Calculations on one Cl2 molecule in vitreous GeS2 (in the limiting constriction of one cell, whose centre lies 2.29 Å from the nearest atom of the undistorted network, shortest contact 2.82 Å for Cl···S) with transition-state theory on r2SCAN+rVV10 (remark: not checked against measurements; a learned potential made the glass; for the intact gas, which may also react with the glass; uncertain by an order of magnitude or more; a real film may be far more permeable) yield a log10 of that cell's dilute-gas permeability in mol/(m s Pa) at 200 °C of -27.1 and a log10 of that cell's dilute-gas permeability in mol/(m s Pa) at 400 °C of -23.7.